Simulation summary

Calculations on Si3C (P3m1, #156) (at 3 GPa) with Tersoff (force field) yield a volume of 14.2 Å³ per atom.
With PET-MAD-S 1.6 (machine-learned potential), we obtain for Ga7Zr (Fm-3m, #225) (remark: without LO-TO splitting) a highest zone-center phonon of 218 cm⁻¹.
Calculations on Mo2Nb (Fmmm, #69) with PET-OMAD-S (machine-learned potential) yield a shear modulus (Hill average) of 75.46 GPa, a Young's modulus (Hill average) of 203.3 GPa, a Poisson's ratio (Hill average) of 0.347, a longitudinal speed of sound in a polycrystal of 5.718 km/s, a transverse speed of sound in a polycrystal of 2.766 km/s and an elastic Debye temperature of 367.4 K.
With r²SCAN+D4, we obtain for AuLa2LiO2Te2 (P-4m2, #115) an electron effective mass of 3.43 electron masses.
With r2SCAN meta-GGA, we obtain for TaNbNi6 (Cmmm) a density of states within about 0.4 eV of the Fermi level of 0.449 states/eV per atom, a shear modulus (Hill average) of 99.61 GPa, a Young's modulus (Hill average) of 261.9 GPa, a highest zone-centre vibration of the computed cell of 264.0 cm⁻¹, an energy of mixing from TaNi3 and NbNi3 in the I4/mmm structure of 0.279 meV/atom and a Poisson's ratio (Hill average) of 0.315.
Calculations on V4NbTi (F-43m, #216) with WC yield a density of states within about 0.2 eV of the Fermi level of 1.817 states/eV per atom.
Calculations on InSnBi (F-43m) with HSE06 hybrid DFT yield a volume of 33.8 Å³ per atom.
Calculations on TlKO2 (R-3m, #166) with HSE06 hybrid DFT (remark: without LO-TO splitting) yield a highest zone-center phonon of 445 cm⁻¹.
With MACE-MPA-0 (machine-learned potential), we obtain for Ti2Ba3S6 (I4/mmm, #139) (-1% biaxial strain in the (001) plane) (remark: without LO-TO splitting) a highest zone-center phonon of 315 cm⁻¹.
Calculations on ordered GaP0.25As0.75 (P-4m2, #115) with DFT (PBEsol) yield a formation energy of -0.33 eV per atom.
With HSE06 hybrid DFT, we obtain for ZnIr2Zr (P4/mmm, #123) a lowest optical phonon at the zone centre (negative if imaginary) of 134.0 cm⁻¹.
Calculations on Ag3Al5 (P-6m2) with EAM (force field) yield a volume of 16.9 Å³ per atom.
Calculations on CGeSi4 (Cm, #8) with r²SCAN+rVV10 yield a density of states within about 0.2 eV of the Fermi level of 0.050 states/eV per atom.
Calculations on GaSbTeO6 (P312, #149) with MACE-MPA-0 (machine-learned potential) yield a bulk modulus of 66 GPa.
With HSE06 hybrid DFT, we obtain for Ga7As4Sb3 (R3m, #160) a theoretical smallest direct gap of 0.170 eV.
With DFT (PBEsol), we obtain for CdCoOS (P4/nmm) an elastic constant C13 of 52.69 GPa, an elastic constant C33 of 76.91 GPa, an elastic constant C44 of 0.64 GPa, a largest spin moment on one atom of 0.687 μB and a Poisson's ratio (Hill average) of 0.414.
Calculations on WNbGe2Si2 (P4mm, #99) with HSE03+SOC yield a density of states within about 0.2 eV of the Fermi level of 0.211 states/eV per atom.
With r2SCAN meta-GGA, we obtain for AgAl5 (Pmmm) a phonon-limited resistivity at 300 K of 5.3 μΩ cm.
With DFT (PBEsol), we obtain for CuCNTe (R3m, #160) an elastic constant C13 of 24.88 GPa, an elastic constant C33 of 157.8 GPa, an elastic constant C44 of 7.47 GPa, a Poisson's ratio (Hill average) of 0.350, a longitudinal speed of sound in a polycrystal of 3.937 km/s and a transverse speed of sound in a polycrystal of 1.891 km/s.
Calculations on AuRb2Br (Cmcm, #63) with DFT (PBEsol) yield a lowest optical phonon at the zone centre (negative if imaginary) of 19.66 cm⁻¹.
With DFT (PBEsol), we obtain for VTaZnO6 (P1, #1) (+3% biaxial strain in the (001) plane) a lowest optical phonon at the zone centre (negative if imaginary) of 64.97 cm⁻¹, a mean electronic relative permittivity of 3.900 and a long-wavelength refractive index (mean over directions) of 1.975.
Calculations on AlMg3 (Fm-3m, #225) with AM05 yield a volume of 20.7 Å³ per atom.
With HISS, we obtain for Au3Sr2Ge (R-3m, #166) (+1.5% biaxial strain in the (0001) plane) a volume of 23.2 Å³ per atom.
With DFT (PBEsol), we obtain for BeGePAs (I212121) an electron effective mass of 0.31 electron masses.
Calculations on AgTi2ZrN (P4/mmm, #123) with HSE06 hybrid DFT yield a volume of 15.2 Å³ per atom.
With DFT (PBEsol), we obtain for SnAu2S3 (Cc, #9) a bulk modulus of 27 GPa.
With mBEEF, we obtain for Zn2Pd (P4/mmm, #123) a theoretical band gap of 0.00 eV.
Calculations on Sc6Mg2O (Fm-3m, #225) with MACE-MPA-0 (machine-learned potential) yield a lowest optical phonon at the zone centre (negative if imaginary) of 73.76 cm⁻¹.
With DFT (PBEsol), we obtain for NiCrLa2O6 (R-3, #148) a bulk modulus of 185 GPa.
With HSE06 hybrid DFT, we obtain for CuScSi (P6_3/mmc, #194) an elastic constant C33 of 127.9 GPa, an elastic constant C44 of 75.54 GPa, a Poisson's ratio (Hill average) of 0.221, a longitudinal speed of sound in a polycrystal of 6.636 km/s, a transverse speed of sound in a polycrystal of 3.970 km/s and an elastic Debye temperature of 518.9 K.
With r²SCAN+D3(BJ), we obtain for CdI2-type silicon(IV) sulfide (P-3m1, #164) (+1% uniaxial strain along [11-20], other dimensions held) a theoretical band gap of 1.65 eV.
Calculations on ilmenite VCoO3 (R-3, #148) with DFT (PBEsol) yield a density of states within about 0.2 eV of the Fermi level of 0.603 states/eV per atom, a spin polarisation near the Fermi level of -99.92 % and a largest spin moment on one atom of 2.260 μB.